the aqueous ligand substitution [MoOF3(OH)(H2O)]⁻ + HF → [MoOF4(H2O)]⁻ + H2O was studied in ωB97M-V/C-PCM//B3LYP-D4 with no outer waters (remark: not checked against measurements, and ωB97M-V/SMD's mean absolute error on binding constants is 8.1 log units), where its log10 of the equilibrium constant at 25 °C equals 6.7.